Compound	Space group	System	Functional	Result	observed
Sc7Zn3B10	Amm2, no. 38	-	DFT (r2SCAN)	G-modulus 114 GPa; Young modulus 269 GPa	-
La4Ir6O19	I23, no. 197	-	DFT (r2SCAN)	mean atomic volume 13 Å^3/atom	-
TlHf2P3O12	R-3c, no. 167	temperature: 300	Boltzmann equation in PET-MAD, on a structure that the potential relaxed and DFT didn't	average phonon broadening relative to mode frequency at room temperature from the BTE with a machine-learning force field 8.05 %	-
Cs4In4O7	C2	-	r2SCAN+rVV10	D_calc 5.70 g/cc; E_compound − E_competing phases 21 meV atom⁻¹; cohesive energy per atom 3.88 eV atom⁻¹	-
akimotoite (magnesium metasilicate)	R-3, no. 148	-	hybrid DFT (HSE06)	theoretical minimum direct band gap 8.30 eV; D_calc 3.82 g/cc	density = 3.8 g/cm³ (ilmenite, 298 K); MgSiO3 (enstatite, Pbca): band gap = 8.8 eV (300 K, normal-incidence specular reflectance)
InPSe2S2	P-4, no. 81	-	DFT (r2SCAN)	electronic part of the relative permittivity at the r²SCAN level 5.98	-
VMn2Co3Ge3	Amm2	-	DFT (r2SCAN)	mean atomic volume 13 Å^3/atom	-
KNaCuAsO4	I-4	-	an optimally tuned hybrid (PBE-based)	tuned fraction of short-range exact exchange 34.2 %; second central moment of the Wannier function used in the tuning procedure 2.35 Å²	-
Ba2SrOs3Ir3B6	I-4m2, no. 119	-	DFT (r2SCAN)	D_calc 9.84 g/cc; E_compound − E_competing phases 25 meV atom⁻¹; cohesive energy per atom 6.37 eV atom⁻¹; total density of states (TDOS) at E_F 0.48 per eV per atom	-
SrCaBr2F2	P4mm, no. 99	-	hybrid DFT (HSE06)	theoretical minimum direct band gap 6.39 eV; theoretical band gap with SOC 6.21 eV	-
As2S3 (arsenious sulfide)	Pna21, no. 33	-	r2SCAN+rVV10	theoretical bandgap energy 2.1 eV	As2S3 (amorphous): optical gap = 2.4 eV (298 K, Tauc gap, approximate, optical absorption)
Ge4Se3S	P-1	-	r2SCAN+D4	G-modulus 20 GPa; Young modulus 48 GPa	-
NaDyF4	P3, no. 143	-	DFT (r2SCAN)	D_calc 6.07 g/cc; E_compound − E_competing phases -38 meV atom⁻¹	-
Li2TiS3	C2/m, no. 12	-	DFT (r2SCAN)	mean atomic volume 16 Å^3/atom	-
Si12C13P	I-4, no. 82	(320) facet	DFT (r2SCAN)	surface energy σ 2.9 J m⁻²	-
NaMgSb	P4/nmm, no. 129	temperature: 900, bands: hse06, carriers: holes, doping: 19	AMSET without the carriers' screening of phonons (r2SCAN's bands fitted to HSE06's, with spin-orbit coupling)	AMSET thermopower at 900 K for 10¹⁹ cm⁻³ hole doping 497 μV/K; p-type PF_max (AMSET, 900 K) 17.9 μW/(cm K²); peak thermoelectric power factor (PF) for holes along the most favorable axis calculated with AMSET at 900 K 26.1 μW/(cm K²); p-type power factor anisotropy at 900 K (AMSET, best-axis peak over worst-axis value at the same doping) 15.7; peak p-type ZT at 900 K with an assumed lattice thermal conductivity 0.85	-
Fe3Ni	Cmmm	-	DFT (r2SCAN)	highest magnetic moment on any atom 2.86 Bohr magnetons; saturation magnetization 2.24 T; absolute spin polarisation at the Fermi level 63 %; lowest energy among non-FM spin configurations, referenced to FM 42 meV per magnetic atom	-
ordered In0.5Al0.5Sb	I-42d, no. 122	-	DD-r2SCANH with spin-orbit coupling	energy by which the lowest direct gap exceeds the band gap with the DD-r2SCANH functional 0.00 eV	-
FeBe4Al	F-43m, no. 216	-	DFT (r2SCAN)	mean atomic volume 9 Å^3/atom	-
Zn2BeTe3	Cmc21, no. 36	-	DD-RSH-CAM with spin-orbit coupling	theoretical difference between the lowest direct and fundamental band gaps (E_dir − E_g) in DD-RSH-CAM 0.01 eV	-
NaCu3TiSe4	Cm, no. 8	-	derived from AMSET without the carriers' screening of phonons (r2SCAN's bands fitted to HSE06's, with spin-orbit coupling), and from the phonons' Boltzmann equation (r2SCAN)	maximum n-type thermoelectric figure of merit at 900 K (κ_L scaled from 300 K) 0.48	-
Tl2VO4	P-3m1, no. 164	-	r2SCAN+U	magnetic moment per atom 0.0 Bohr magnetons per atom	-
NaAl4Mo3Re4O27	Pmc21	(001) surface	DFT (r2SCAN)	surface energy σ 1.0 J m⁻²	-
AlN (aluminium nitride)	F-43m, no. 216	-	DD-r2SCANH	theoretical bandgap energy 5.6 eV	band gap = 5.34 eV (zinc blende, indirect)
Th3As4	I-43d	(211) surface	DFT (r2SCAN)	surface energy σ 1.2 J m⁻²	-
SrCa2Co3N3	P42/mmc, no. 131	-	DFT (r2SCAN)	mean atomic volume 16 Å^3/atom	-
LaAg8In4	I4/mcm, no. 140	-	DFT (r2SCAN)	formation enthalpy -0.2 eV atom⁻¹	-
La4Si3	I-43d, no. 220	-	hybrid DFT (HSE06)	formation enthalpy -0.8 eV atom⁻¹	-
ZrHgCd2	P4/mmm, no. 123	-	DFT (r2SCAN)	magnetic moment per atom 0.0 Bohr magnetons per atom	-
ZnGa12As2Te13	Cm	-	r2SCAN+rVV10	bulk modulus K 33 GPa	-
B4CN2	Imma, no. 74	-	isotropic Eliashberg theory in PBEsol	superconducting transition temperature from isotropic Eliashberg theory 0.0 K	-
AcMg2Si2	P4/mmm, no. 123	-	DFT (PBEsol)	formation enthalpy -0.5 eV atom⁻¹	-